Calculated properties

formula; functional; segregation energy per defect [eV]; volume expansion per unit boundary area [Å]; area-specific resistance (ASR) [fΩ m²]
a Σ19(331) grain boundary in Ir with Si in hole 1; r2SCAN (relaxing); -1.29; 0.824; 0.7455